Crystal & Space group & Functional & L* value & CIELAB a* & b* (CIELAB color) & Chroma in the CIE L*a*b* colour space \\
\hline
GaSnS2 (gallium tin sulfide) & #140 & r2SCAN & 62 & 0.00 & 10 & 10 \\
La-Ag-Al compound LaAg5Al2 & #71 & r2SCAN & 85 & 0.00 & 9 & 9 \\
Sr-Au-Bi compound Sr2AuBi2 & #12 & r²SCAN+rVV10 & 73 & -1 & 0.00 & 1 \\
AgPd2Te4 (silver palladium telluride) & #227 & r²SCAN+rVV10 & 77 & -2 & -1 & 2 \\
Y2CoGe & Amm2 & r2SCAN & 76 & -2 & 3 & 4 \\
La-Zn-In compound LaZnIn5 & #123 & r2SCAN & 88 & 0.00 & 6 & 6 \\
Y2ScPtGa3Ge2 & #38 & r2SCAN & 77 & 2 & -3 & 4 \\
Ca-Au-In compound Ca6AuIn5 & #65 & r2SCAN & 81 & 3 & 5 & 6 \\